## Li5MgAu6 (P2/m, monoclinic)
r2SCAN meta-GGA results
reflectance (λ = 450 nm): 79 %
reflectance (λ = 550 nm): 83 %
reflectance (λ = 633 nm): 80 %
reflectance (λ = 650 nm): 80 %

## GaMoO3 (C2/c, monoclinic)
r²SCAN+U results
band gap pressure coefficient: 16.7 meV/GPa
calculated band gap volume deformation potential: -2.44 eV
calculated derivative of the smallest direct gap with respect to ln V: -2.74 eV
normalized volume derivative of the magnetic moment, (V/M)(dM/dV): 0.27
bulk modulus: 146 GPa